DFT results

Formula  Method  Remark  Rate per path of hopping on the terrace (25 °C) [s⁻¹]  Rate per path of hopping on the terrace (100 °C) [s⁻¹]  Rate per path of hopping on the terrace (250 °C) [s⁻¹]  Rate per path of hopping on the terrace (400 °C) [s⁻¹]
a single Hf adatom at an A step (with a square microfacet) of Ni(111)  transition-state theory on r2SCAN+rVV10 with RPBE's prefactor  this method missed its lab check on barriers; only a scale, as the barrier is under 3 kT  9.7e+10  1.7e+11  3.3e+11  4.7e+11
single Ti adatom at a type-A step edge (square microfacet) of Pt(111)  transition-state theory on PBEsol  the same calculation in r2SCAN+rVV10 missed its lab check on barriers  4e+08  2.5e+09  2.1e+10  6.8e+10
one Zr adatom at the triangular-microfaceted B step of the Pd(111) surface  transition-state theory on RPBE with PBEsol's prefactor  the same calculation in r2SCAN+rVV10 missed its lab check on barriers; the search for paths was incomplete; the adatom is metastable, as it's lower once it enters or rearranges the surface; a saddle lies slightly off the traced path; the slab's magnetism may be an artefact; only a scale, as the barrier is under 3 kT  2e+11  3.5e+11  6.4e+11  9.1e+11